First-principles data

| Formula | Symmetry | Method | Remark | Heat of formation [eV atom⁻¹] |
|---|---|---|---|---|
| AlYSc2O6 | R32 | DFT (r2SCAN) | - | -3.51 |
| tetragonal Ti2PbBaO6 | P4mm | SCAN | doubtful: it includes the strain energy of another functional's geometry | -3.00 |
| monoclinic AlGa2InS6 | Cm | PBEsol+D3(BJ) | doubtful: it includes the strain energy of another functional's geometry | -0.78 |
| rhombohedral SnSi4C5 | R3m | PET-OMAD-S+D3(BJ) (machine-learned potential) | - | 0.00 |
| monoclinic PtTi3Si4 | Pm | RPBE | - | -0.57 |
| trigonal Al2TeSe | P3m1 | rev-vdW-DF2 | - | -0.53 |
| RuNiSi2 | Pmn21 | DFT-PBEsol | doubtful: it includes the strain energy of another functional's geometry | -0.64 |
| Li2Co12As7 | P-6 | DFT-PBE | - | -0.30 |
| tetragonal TiMoHf2O8 | P-42m | DFT (r2SCAN) | doubtful: it includes the strain energy of another functional's geometry | -3.24 |
| monoclinic Fe6GeO8 | Cc | PBE+U | - | -1.25 |
| tetragonal SnZrMg2O6 | P4/mmm | DFT-PBE | - | -2.00 |
| orthorhombic Co3PdSi8 | Cmmm | SevenNet-0 (machine-learned potential) | - | -0.42 |